crystal & symmetry & system & theory & result \\
\hline
hexagonal Y$_{3}$NiIr$_{2}$In$_{3}$ & P$\bar{6}$2m, #189 & 193Ir Mössbauer spectrum & r²SCAN & Ir Mössbauer isomer shift with respect to iridium metal 1.37 mm/s \\
hexagonal scandium trialuminide (ScAl$_{3}$) & P6$_{3}$/mmc, #194 & - & r²SCAN & average partial charge on scandium by Bader partitioning 1.31 e; average partial charge on aluminum by Bader partitioning -0.44 e \\
Tl3V5O14 & P31m & - & r2SCAN shifted to the HSE06 gap & ordinary index n$_{o}$ at 589 nm (E ⊥ c) 2.43; refractive index n$_{c}$ at 589 nm 2.31 \\
orthorhombic zirconium molybdate phosphate (Zr$_{2}$MoO$_{4}$(PO$_{4}$)$_{2}$) & Pbcn, #60 & - & r²SCAN & electron effective mass m* 3.50 m_e \\
MnIn3O6 & R-3 & - & r2SCAN+U & average Bader volume of Mn 8.3 Å^3; average Bader volume of In 12.3 Å^3; average Bader volume of O 13.2 Å^3 \\
cubic BaRh$_{4}$Sb$_{12}$ & Im$\bar{3}$, #204 & - & r2SCAN+rVV10 & 5p orbital population per Sb atom (occupied states) 3.3; Sb 5p-band center vs. E$_{F}$ (occupied states) -3.92 eV \\
3R-molybdenum sulfide selenide & R3m, #160 & - & r2SCAN+rVV10 & elastic modulus c$_{11}$ 208 GPa; elastic modulus c$_{12}$ 53.3 GPa; elastic modulus c$_{13}$ 14.0 GPa; elastic modulus c$_{33}$ 46.1 GPa; elastic modulus c$_{44}$ 15.5 GPa; elastic modulus c$_{14}$ 3.8 GPa \\
trigonal RbNaZrBr$_{6}$ & P$\bar{3}$1c, #163 & - & HSE & theoretical minimum direct energy gap 4.17 eV; bandgap calculated with spin–orbit coupling (SOC) 4.06 eV \\